Simulation summary

According to HSE06, LuOF [R-3m] (on the lattice of TbOF) has a theoretical min. direct gap of 6.667 eV.
According to PBEsol, La2Co2SiGeP2 [P21/m] (spins alternating (010) planes) has a magnetic moment of 0.00 μ_B/atom.
At the LDA level, Cu2MoSe4 [I-42m] shows an effective mass of electrons of 1.03 m_e.
At the vdW-DF-cx level, bromoform (CHBr3) [P6_3, no. 173] (under 4 GPa) shows an effective mass of electrons of 6.24 m_e.